r2SCAN gives the (010) surface of BiAuO2 (Cmcm) an Ead for H2O adsorption of -0.50 eV. r2SCAN predicts that the BaGeTeO6 (0001) surface (P312) has an Ead for H2O adsorption of -1.12 eV. r2SCAN predicts that the (010) surface of La2ZnTiO6 (P21/c) (remark: with the H2O split) has an Ead for H2O adsorption of -1.82 eV. r2SCAN predicts that the (10-10) surface of Sc2Sn3O9 (P63/mcm) (remark: with the H2O split) has an Ead for H2O adsorption of -1.45 eV. r2SCAN gives the (001) surface of Zr3GeO8 (I-42m) (remark: with the H2O split) an Ead for H2O adsorption of -1.27 eV.